[DFT-r2SCAN] gadolinium oxyhydride (#62): K0 = 118 GPa
[DFT-r2SCAN] MnLi15PO7 (#1): largest atomic magnetic moment = 3.77 Bohr magnetons, μ0M = 0.00 T, min(E_non-FM) − EFM = -23 meV per magnetic atom
[r2SCANh] ReW7AgSr23O48 (#2): ΔEf = -2.87 eV atom⁻¹
[DFT-PBEsol] IrCoMg (#63): elastic shear modulus = 72 GPa, Young's modulus (Y) = 190 GPa
[r2SCAN+rVV10] selenium dioxide (#4): self-trapping energy of the hole polaron = 0.42 eV, self-trapped hole (STH) level above Ev = 1.79 eV
[r2SCAN+rVV10] Ti2Tl6O7 (#148): atomic volume = 18.3 Å³ per atom
[DFT-r2SCAN] NaIrS2 (P-3m1): D_calc = 6.46 g/cm^3, energy above the lowest-energy combination of other phases = -68 meV per atom, cohesion energy = 4.39 eV atom⁻¹
[DFT-r2SCAN] MgSb2S4 (C2/m): K0 = 21 GPa
[r2SCAN+rVV10] Ba4Hf3O12 (#15): elastic shear modulus = 65 GPa, Young's modulus (Y) = 167 GPa
[DFT-r2SCAN] Zn4Au3Pt5 (#10): calculated VBM–CBM gap = 0.00 eV
[DFT-r2SCAN] Sc4P3 (#166), (01-15) facet: E_surf = 0.96 J m⁻²
[r2SCAN+rVV10] gallium arsenate (#20): CBM effective mass = 0.45 m0
[DFT-r2SCAN] Zr3O3N2 (#2): ΔEf = -2.88 eV atom⁻¹
[DFT-r2SCAN] Sc4TeS5 (#5): net magnetization = 0.00 Bohr magnetons per atom
[DFT-r2SCAN] Pd3NiSc4 (#229): net magnetization = 0.00 Bohr magnetons per atom
[DFT-HSE06] Zr2Se3S3 (Pm): calculated VBM–CBM gap = 1.45 eV
[DFT-r2SCAN] AlCu4Sc (#216), (111) facet: r2SCAN molecular adsorption energy of CH4 = -0.26 eV
[r2SCAN+rVV10] SrK2O2 (#164): calculated VBM–CBM gap = 2.43 eV
[DFT-r2SCAN] Ta2GeB3 (#63): K0 = 228 GPa
[DFT-r2SCAN] Ba4Nb6O13 (I4mm): net magnetization = 0.04 Bohr magnetons per atom
[DFT-r2SCAN] Al6Be8Mg3Ge2N16 (#12): ΔEf = -1.14 eV atom⁻¹
[DFT-r2SCAN] alpha-LiAlO2 (R-3m): electron density-of-states effective mass = 0.54 m0, hole density-of-states effective mass = 7.71 m0, smallest splitting between the lowest and next conduction bands near the conduction band minimum = 1.89 eV, electron effective mass in the lightest direction = 0.47 m0, effective electron mass mn* in the direction of largest mass = 0.72 m0, energy of the lowest opposite-spin conduction state above the conduction band minimum = 0.00 eV
[derived from HSE06, and from the study of self-trapping (r2SCAN, with the carrier's self-interaction removed)] Sr4Ca6(O2)(PO4)6 (P-3): calculated band gap Eg less the depth of the STH state = 1.62 eV
[DFT-PBEsol] SnSiO3 (#13): calculated min. direct gap = 2.53 eV